Computed values

Task: estimate the DFT-r2SCAN result for tetragonal Ti3Pd5 [P4/mmm, No. 123] (+3% biaxial strain in the (001) plane).
Answer: lowest optical-branch frequency at the BZ center (negative for an imaginary mode) 51.39 1/cm